DFT results

Calculations on zinc-blende AlP (F-43m) (+4.5% shear strain between [110] and [001]) with r2SCAN+D3(BJ)-ATM (remark: without LO-TO splitting) yield an ω_max(Γ) of 450 1/cm. In the lab, unstrained AlP (zincblende, F-43m) shows a zone-centre TO phonon of 54.5 meV. Calculations on La2MnSn (R3m) with PBEsol (remark: not the ground state; without LO-TO splitting) yield an ω_max(Γ) of 202 1/cm. Calculations on Al3Au5CoZr3 (Imm2) with r2SCAN (remark: without LO-TO splitting) yield an ω_max(Γ) of 279 1/cm. With PBEsol, we obtain for CoFeSiTi (F-43m) (fixed CrFeCoSi cell) (remark: without LO-TO splitting) an ω_max(Γ) of 376 1/cm. Calculations on O2RbSc (P63/mmc) (+2% uniaxial deformation along [1-100]) with CAM-B3LYP (remark: without LO-TO splitting) yield an ω_max(Γ) of 616 1/cm. With r2SCAN, we obtain for GaLaSe2 (P21) (remark: without LO-TO splitting) an ω_max(Γ) of 225 1/cm. With PBEsol, we obtain for CdTe5Zn4 (Imm2) (remark: without LO-TO splitting) an ω_max(Γ) of 187 1/cm. Calculations on Se3Y2 (C2/m) (-3% isotropic strain within the (001) plane) with PBEsol (remark: without LO-TO splitting) yield an ω_max(Γ) of 233 1/cm.